Calculated properties

Formula & Symmetry & System & Method & Remark & Result \\
\hline
Zr substituting for Al near the a-ZrO2/a-Al2O3 interface & - & 1.0 Å into the amorphous Al2O3 from interface 1, at a site bonded to 5 O, Fermi level at the VBM of amorphous ZrO2, against hcp Zr and fcc Al & HISS & one site in one model; not converged with the cell's size; a hybrid's energy for a metal is a doubtful reference; not checked against measurements & E^f (q = -1) 5.60 eV \\
c-In2O3 & - & complex of a substitutional Ti impurity at the In site and a substitutional C impurity at the O site (Ti(In)–C(O)), charge +2, spin 1/2, on the In site with 6 O at a mean 2.19 Å, about C1 symmetry, nucleus: O with 1 C at 1.37 Å and 1 Ti at 2.00 Å, 1.37 Å from the atom with the most spin & HSE06 & - & ¹⁷O HFC principal value Aii (lowest in magnitude) 8.49 MHz; principal component of A(¹⁷O) with the second-largest magnitude 11.7 MHz; oxygen-17 hyperfine interaction tensor eigenvalue farthest from zero -80.6 MHz; core spin-polarisation contribution to A_iso(¹⁷O) 25.7 MHz \\
Ni2Al3 & P-3m1, no. 164 & substitutional Mg impurity at the Ni site (Mg(Ni)), chemical-potential range limited by precipitation of the pure elements or by vacancies forming spontaneously, without other compounds as competing phases & PBEsol on r2SCAN geometries & not checked against measurements & heat of solution of bulk magnesium at the Ni-rich limit 2.69 eV; heat of solution of bulk magnesium at the Al-rich limit 1.13 eV \\
amorphous In-Ga oxide (In:Ga = 1:2) & - & In atom (bonded to 5 O; 3.30 Å from the defect) at interstitial H (charge +1; as a hydroxyl; nearest metals Ga at 2.3 Å, In at 2.7 Å, Ga at 3.1 Å, In at 3.3 Å and Ga at 3.3 Å) & LAK on r2SCAN geometries & such values missed their lab check, which had only other elements; a learned potential made the glass & C_Q(¹¹⁵In) 237 MHz \\
CoSi & P213, no. 198 & B20 structure, shear on the (001) plane in the [010] direction, all other stress components relaxed to zero & r2SCAN & - & separation of the neighboring cobalt atoms pulled apart most when sheared to 15.8% strain 3.014 Å; separation of the neighboring cobalt atoms pulled apart most when sheared to 16.4% strain 3.040 Å; separation of the neighboring cobalt atoms pulled apart most when sheared to 17.5% strain 3.083 Å; separation of the neighboring cobalt atoms pulled apart most when sheared to 21% strain 3.263 Å \\
aqueous cleavage of the Ge-H bond of GeH2(GeH3)-H (a cluster model of germanium) by F⁻ with NH4⁺ & - & direct mechanism with no adduct intermediate, 3 additional explicit waters, preformed etchant complex at 1 mol/L & ωB97M-V/C-PCM//B3LYP-D4 & this method missed its lab check & ΔG of the reactant complex vs. separated reactants (25 °C) 42.9 kJ mol⁻¹; ΔG(separated reactants → TS) at 25 °C for Ge–H rupture accompanied by Ge–F formation and H transfer 153.8 kJ mol⁻¹; ΔG of the product complex vs. separated reactants (25 °C) 43.3 kJ mol⁻¹ \\
the aqueous cleavage of the Ga-N bond of Ga(OH)2(H2O)-NHGa(OH)2(H2O) (a cluster model of GaN) by NH3 & - & 3 further explicit waters, etchant at 1 mol/L, a path on which the metal first binds the new group & r2SCAN-D4/SMD//B3LYP-D4 & this method missed its lab check; includes the metal's uptake of water; the metal may hold too few waters; forms with a further bridge, which can be much lower, were left out & relative Gibbs energy ΔG of the intermediate (bond uncleaved, incoming non-water group bound to the metal, 25 °C, separated reactants as zero) -25.0 kJ mol⁻¹ \\
SiH2OCH(CH2N(CH3)2)(CH3)* + H* formation from SiH3OCH(CH2N(CH3)2)(CH3)* on a (111)-oriented Ni surface & - & - & harmonic transition-state theory on r2SCAN+rVV10//rev-vdW-DF2 & the same calculation in rev-vdW-DF2 missed its lab check on barriers; the path may rise further; it probably has a faster way to split; only an estimate, as no saddle converged & decadic logarithm of the forward rate coefficient in s⁻¹ at 200 °C 10.5; decadic logarithm of the forward rate coefficient in s⁻¹ at 300 °C 10.8; decadic logarithm of the forward rate coefficient in s⁻¹ at 400 °C 10.9; log10 of the reverse rate constant in s⁻¹ at 300 °C, per site at unit coverages -7.5; log10 γ at 300 °C, γ = reaction probability per gas-surface collision 0.0 \\